Compound	Symmetry	System	Functional	Remark	Result
Cu2HfSe3	P-1	-	optB88-vdW	-	calculated maximum gap around the Fermi energy 0.566 eV; calculated energy gap between occupied and unoccupied states 0.566 eV
TiSnTaS6	Cm	-	vdW-DF-cx	-	electronic density of states near the Fermi level (within about 0.4 eV) 0.330 states/eV per atom
TaCo4Cu	F-43m	neutral Co vacancy (V_Co), 24-atom cell	r2SCAN	-	electronic density of states near the Fermi level (within about 0.4 eV) 0.796 states/eV per atom; spin polarisation of the electronic states near the Fermi level -46.22 %; total spin magnetic moment of the cell 20.83 μB; largest local spin magnetic moment μ_spin 1.668 μB
ordered Cd0.5Hg0.25Zn0.25Te	Pm	neutral Hg vacancy (V_Hg), 32-atom cell	PBEsol	doubtful: the moment doesn't fit the electron count, so bands are partly filled on this k-mesh	calculated maximum gap around the Fermi energy 0.534 eV; calculated energy gap between occupied and unoccupied states 0.000 eV